{"formula": "InAs (F-43m) with F on 3.12% of the As sites (5.6×10²⁰ cm⁻³)", "case": "periodic array of neutral dopants, at the undoped r2SCAN+rVV10 lattice, site symmetry mm2, no spin-orbit coupling", "xc": "LAK on r2SCAN geometries", "remark": "not checked against measurements", "ratio of doped to pristine conduction band velocity where EF would lie with one electron per dopant, corrected for the array's zone folding": 0.84, "Bloch character of the unfolded conduction band at the filling level for one electron per dopant atom [%]": 61, "F contribution to the conduction band at the energy reached by filling it with one electron per dopant [%]": 0.2, "site-projected conduction-band weight (replaced atom, before doping, at the level reached with one electron per dopant) [%]": 1.2}
{"formula": "NaCl-type ZnS with Mg substituting 33.3% of the cations", "case": "zero pressure, one Zn₃₂Mg₁₆S₄₈ SQS", "xc": "LDA", "remark": "the same calculation in r2SCAN+rVV10 missed its lab check", "total energy relative to the wurtzite structure [meV per formula unit]": 308.7}
{"formula": "amorphous ternary oxide containing indium and zinc in a mole ratio of 1 to 5", "case": "Zn atom (bonded to 3 O and 1 H; to 3 O without the defect; 1.70 Å from the defect) at an O vacancy with one H 2.2 Å away (charge -1; as H on metal; the missing O was bonded to 4 Zn; the metals nearest to the vacant site are Zn at 1.6 Å, Zn at 1.6 Å, Zn at 1.9 Å, Zn at 2.3 Å and Zn at 3.4 Å)", "xc": "HSE06 on r2SCAN geometries", "remark": "such values missed their lab check; a learned potential made the glass; it may ionize in a larger cell; metals trap two of the electrons, and in HSE06 such forms are almost never as stable as charge +1", "C_Q (e²qQ/h) of ⁶⁷Zn [MHz]": 34.0}
{"formula": "trinickel silicide", "sg": "#221", "case": "cadmium replacing silicon", "xc": "r2SCAN", "net Bader charge of cadmium [e]": 0.26, "μ(Cd) [Bohr magnetons]": 0.02, "relaxation volume ΔV_rel [Å^3]": 8.5, "shortest cadmium-nickel distance [Å]": 2.55}
{"formula": "ZnInGaO4", "sg": "R3m", "case": "Si on Ga's site, ordered model, charge +1, no free-carrier scattering, 1e20 defects/cm³", "xc": "PBEsol (partly with r2SCAN force constants) + T-matrix and Boltzmann transport", "remark": "the same calculation in r2SCAN missed its lab check on dopants that give free carriers; the real, disordered material conducts heat much less well", "mean phonon-defect scattering rate at 1.5 THz (mass perturbation only) [ns⁻¹]": 0.19}
{"formula": "adsorbed MoO₂Br₂ on the Si-terminated (110) surface of Mo₃Si at a preadsorbed Si coverage of 8.9 atoms nm⁻²", "case": "lateral cell area: 1.35 nm²", "xc": "r2SCAN+rVV10//rev-vdW-DF2", "remark": "the same calculation in rev-vdW-DF2 missed its lab check on clean surfaces", "chemisorption or physisorption energy (negative if bound) [eV]": -3.10}
{"formula": "rutile SnO2", "sg": "P42/mnm", "case": "Zn on Sn's site, charge -1, spin 1/2, about Cs symmetry, nucleus: Sn with 6 O at 2.01 to 2.08 Å, 4.69 Å from the atom with the most spin", "xc": "DD-PBE0 on HSE06 geometries", "remark": "the isotropic part lacks core polarization", "isotropic ¹¹⁹Sn hyperfine coupling constant A_iso [MHz]": 15.9, "A_dip(¹¹⁹Sn) (A∥ = A_iso + 2A_dip) [MHz]": 0.36}
{"formula": "amorphous ternary oxide containing gallium and zinc in a mole ratio of 5 to 1", "case": "O atom (bonded to 1 Ga and 2 Zn; 3.95 Å from the defect) at an O vacancy holding two H (charge 0; as two H on metals; the missing O was bonded to 3 Ga; nearest metals Ga at 1.7 Å, Ga at 1.9 Å, Ga at 2.3 Å, Ga at 3.3 Å and Ga at 3.4 Å)", "xc": "HSE06 on r2SCAN geometries", "remark": "such values missed their lab check; a learned potential made the glass", "C_Q(¹⁷O) [MHz]": 5.63}
{"formula": "HfO2/SiO2 on Si0.5Ge0.5(001) strained to Si", "case": "O atom (bonded to 2 Si at 1.65 to 1.66 Å with an angle of 139°; 2.3 Å from the defect's centre; 0.1 Å into the Si0.5Ge0.5 from the Si0.5Ge0.5/SiO2 interface at the channel's upper face) at a Si dangling bond (backed by one Ge, one O and one Si) with added Cl (charge 0; 0.2 Å into the Si0.5Ge0.5 from the Si0.5Ge0.5/SiO2 interface at the channel's upper face) in a stack", "xc": "r2SCAN ΔSCF on HSE06 geometries", "remark": "atoms' shifts narrowly missed their lab check; one small model of the interface; the alloy is an ordered stand-in; includes this model's interface dipole", "O 1s BE shift vs. the mean BE inside defect-free a-SiO₂ on the channel's top surface [eV]": -0.85}
{"formula": "Nb₂O₅ (amorphous)", "case": "one triplet O2 molecule", "xc": "r2SCAN on r2SCAN+rVV10 geometries", "remark": "not checked against measurements; a learned potential made the glass; the search can miss sites where the gas takes an electron or reacts; in some cells counted from a lower form of the glass", "E_sol (most stable site, vs. free gas, < 0 if bound, median of 5 cells) [eV]": 0.13}
{"formula": "CuAu-I ordered InGaAs₂", "sg": "#115", "case": "beryllium replacing gallium paired with the arsenic vacancy, net charge 0 e, In/Ga ordering on alternate (001) planes, unlike the near-random real alloy", "xc": "r2SCAN", "remark": "the vacancy's electrons may be shared out unevenly", "mean Bader charge on 2 As atoms at 4.4 Å from the defect centre [e]": -0.69, "mean Bader charge on 2 In atoms at 4.9 Å from the defect centre [e]": 0.70, "net atomic charge from Bader analysis for one Ga atom 5.0 Å from the center of the defect [e]": 0.68}
{"formula": "dicobalt hexacarbonyl tert-butylacetylene adsorbed on chlorinated rutile TiO2(110), with 2.6 terminal Cl and 2.6 bridging Cl per nm²", "case": "coverage 0.44 per nm², intact", "xc": "RPBE-D3//r2SCAN+rVV10", "remark": "not checked against measurements; depends on the slab's thickness", "E_slab+ads − E_slab − E_ads,free [eV]": -0.78}
{"formula": "zinc blende AlN with Mg on 12.5% of the cation sites and Zr on 12.5% of the cation sites", "case": "stress-free, one quasi-random Al36Mg6Zr6N48 cell", "xc": "HSE06 on r2SCAN+rVV10 geometries", "remark": "not checked against measurements", "total energy relative to the wurtzite structure [meV per formula unit]": 123.3}
{"formula": "interstitial O near the interface of amorphous Al2O3 on amorphous In3GaZn2O8", "case": "5.0 Å into the amorphous Al2O3 from interface 2, bonded to 2 Al + 1 O at charge 0, bonded to 3 Al at charge -2", "xc": "HSE06", "remark": "one site in one model; its depth differs with its charge; this method missed its lab check; includes rebonding", "1D configuration coordinate offset ΔQ, charge states 0/-2 [amu^½ Å]": 14.9}
{"formula": "6-layer MoS₂ with AbA BcB CaC AbA BcB AbA stacking", "case": "stacking listed bottom to top, anions in uppercase", "xc": "rev-vdW-DF2 with spin-orbit coupling", "remark": "not checked against measurements", "fraction of the VBM state localized on layer 6 from the bottom [%]": 10, "conduction band minimum at 0.56 of the way along Γ–K relative to the top vacuum level [eV]": -4.691, "layer 1 contribution to the CBM (layers counted from the bottom) [%]": 30, "layer 2 contribution to the CBM (layers counted from the bottom) [%]": 39, "layer 3 contribution to the CBM (layers counted from the bottom) [%]": 22, "layer 4 contribution to the CBM (layers counted from the bottom) [%]": 7}
{"formula": "H-loss step SiH₂Cl* → SiHCl* + H* on the ScSi(010) slab (Sc/Si-terminated, bulk cell edges c < a < b)", "xc": "rev-vdW-DF2", "remark": "not checked against measurements; a pose with a barely broken bond is lower", "energy of reaction with all species adsorbed separately [eV]": 0.17}
{"formula": "silicon vacancy (V_Si) in the vicinity of the Si(001)-Al₂O₃ interface", "case": "3.0 Å into the Si from interface 2, the lower (001) face of Si against Al2O3, at a site bonded to 4 Si", "xc": "HISS", "remark": "one site in one model; includes a wider rearrangement of the stack; not converged with the cell's size; an unsure charge correction; the same calculation in HSE06 missed its lab check", "effective correlation energy U for defect charge q = -3 [eV]": -0.17}
{"formula": "S vacancy with added F near the interface of amorphous SiO₂ on monolayer MoS₂", "case": "at a depth of 1.5 Å in single-layer MoS₂ from interface 1", "xc": "HSE06+D3(BJ)", "remark": "one site in one model; a broken-symmetry spin state; includes a wider rearrangement of the stack; not checked against measurements", "binding energy (positive if bound) relative to interstitial F 0.3 Å into the amorphous SiO2 (Fermi level at the CBM of monolayer MoS2) [eV]": -0.05}
{"formula": "an extra Ru atom in amorphous CaMgSi2O6", "case": "charge -1, mean over cells' lowest sites", "xc": "r2SCAN", "remark": "this method missed its lab check; a learned potential made the glass", "nearest-neighbor distance of Ru [Å]": 1.97}
{"formula": "Ta(110) with no preadsorbed species", "case": "band of the bend of CH bonded to two C and two Ta (mixed with the C-C stretch of CH bonded to two C and two Ta; the 6th highest in wavenumber of 9 such; 3 modes per cell) at the reacting site after the step RuCp2 → Ru(C5H5)* + C5H5*, A_cell = 1.2 nm²", "xc": "rev-vdW-DF2", "remark": "not checked against measurements; the product may have lower forms", "absolute IR intensity A per cell (E-field perpendicular to the surface) [km/mol]": 2.7}
{"formula": "short-circuited capacitor of monoclinic P21/c ZrO₂ (001) between O-terminated IrO₂(100) electrodes", "case": "8 cation planes thick, clamped to the polar phase's lattice, twofold axis a along the polar phase's long axis, rutile IrO2 strained to fit the film, single domain", "xc": "r2SCAN+rVV10", "remark": "not checked against measurements; an electrode reconstructed", "absolute value of the out-of-plane field Ez in the film [MV/cm]": 0.0}
{"formula": "clean tetragonal W₂N(001) with the β-Mo₂N structure", "case": "ordered monolayer of the carboxylic acid C9H18O2 (R-COOH → RCOO* + ½ H2, R = octyl), grafting density 5.46 molecules/nm², 1 per simulation cell", "xc": "rev-vdW-DF2", "remark": "not checked against measurements", "WF of the uncoated surface [eV]": 4.23}
{"formula": "hydroxylated α-Al₂O₃(0001) surface with 15.3 bridging OH groups per nm²", "case": "Ga atom (in CH3Ga; bonded to C, and to 3 O of the surface) of the adsorbed product of the step O-H* + O-GaMe2* → (O)2GaMe* + CH4 (earlier: GaMe3 binds at O-H and loses Me as CH4), surface coverage 0.73 nm⁻²", "xc": "HSE06 ΔSCF on r2SCAN+rVV10 geometries", "remark": "its lab check passed, but had no case like this; its calibration, in a metal, may not carry over; the product may have lower forms", "Ga 2p3/2 core-level binding energy (CLBE, from the surface's pre-adsorption vacuum level, aligned to one measured peak) [eV]": 1121.25}
{"formula": "hafnium zirconate", "sg": "#7", "case": "scandium replacing hafnium paired with yttrium replacing zirconium, polar orthorhombic phase, Hf and Zr in alternate (001) planes, charge -1, spin 1/2, about C1 symmetry, nucleus: Hf with 7 O at 2.04 to 2.22 Å, 2.17 Å from the atom with the most spin", "xc": "r2SCAN on HSE06 geometries", "remark": "this charge is never the stable one; the isotropic part lacks core polarization", "A_iso(¹⁷⁷Hf) [MHz]": -18.6, "¹⁷⁷Hf anisotropic hyperfine parameter b (A∥ = a + 2b) [MHz]": -0.57}
{"formula": "bare GaN(101̄0) surface", "case": "gain peak (mostly the antisymmetric C-H stretch of CH3 bonded to N; the lower in wavenumber of 2 such) in the infrared difference spectrum (after less before, reacting groups only, field normal to the surface, 20 cm-1 line width) of the step SiMe3(NMe2) → SiMe3* + NMe2*, A_cell = 1.0 nm²", "xc": "r2SCAN+rVV10", "remark": "the product may have lower forms", "ν̃_harm [cm^-1]": 2965}
{"formula": "amorphous ternary oxide containing indium and zinc in a mole ratio of 1 to 2", "case": "O atom (bonded to 2 In and 2 Zn; 2.88 Å from the defect) at interstitial H (charge -1; as H on metal; nearest metals Zn at 1.8 Å, In at 2.0 Å, Zn at 2.8 Å, Zn at 3.0 Å and In at 3.0 Å)", "xc": "HSE06 on r2SCAN geometries", "remark": "such values missed their lab check; a learned potential made the glass; usually not the lowest form at this charge", "C_Q(¹⁷O) [MHz]": 2.76}
{"formula": "the gas-phase dissociation GeHEt3 → GeEt3 + H", "xc": "CCSD(T)//ωB97X-D3(BJ)", "remark": "not checked against measurements", "bond strength (BDE, 0 K) [eV]": 3.65}
{"formula": "amorphous In-Zn oxide (In:Zn = 2:1)", "case": "O atom (neighbours In at 2.00 Å (which has 4 O), In at 2.08 Å (5 O), In at 2.11 Å (5 O)), defect-free, quenched sample 7, 1 eV broadening, energy scale calibrated to ZnO's measured peak", "xc": "r2SCAN with half a core hole", "remark": "not checked against measurements; a learned potential made the glass", "O K-edge σ_abs at peak 1 of 3 [Mb]": 0.56, "oxygen K-edge photoabsorption cross section at peak 2 of 3 [Mb]": 1.25, "photoabsorption cross-section σ at the 3rd of 3 O K-edge peaks [Mb]": 0.47}
{"formula": "intermediate in the gas-phase ligand metathesis InH(CH₃)₂ + BH₃ → InH₂(CH₃) + BH₂CH₃", "case": "spin multiplicity 1, containing both the breaking and the forming bonds", "xc": "ωB97X-D3(BJ)", "B–C separation for the bond created by the reaction [Å]": 1.67, "Mayer bond index of the B-C bond that the reaction creates": 0.94}
{"formula": "transition state of the gas-phase ligand exchange MoO2(acac)2 + SiH2Cl2 → MoO2(acac)Cl + SiH2ClOC(CH3)(CHC(CH3)(O))", "case": "singlet path; acac: acetylacetonate", "xc": "ωB97X-D3(BJ)", "unsigned imaginary frequency νi [cm^-1]": 89, "sum of Hirshfeld charges on the atoms of the first reactant [e]": 0.24}
{"formula": "adsorbed Ga monomer on the clean (0001) surface of beta-Si₃N₄", "xc": "PBEsol", "remark": "the same calculation in r2SCAN+rVV10 missed its lab check on barriers; the search for paths was incomplete; a lower site may have been missed; the adatom is metastable, as it's lower once it enters or rearranges the surface; the surface is metastable, as it has a lower form", "ΔE_hop, easy direction [eV]": 0.522}
{"formula": "α-cristobalite SiO2(101) with 4.9 single silanols per nm²", "case": "band of the bend of OH bonded to Si (mixed with the Si-O stretch of OH bonded to Si; the lower in wavenumber of 2 such; one mode per cell) at the reacting site before the step O-SiMe3* + AlMe2(OiPr) → O-AlMe(OiPr)* + SiMe4 (earlier: SiMe3(NMe2) binds at O-H and loses NMe2 as HNMe2), 1.6 nm² cell", "xc": "PBEsol", "remark": "such values missed their lab check in r2SCAN+rVV10", "ν̃_harm [cm^-1]": 874}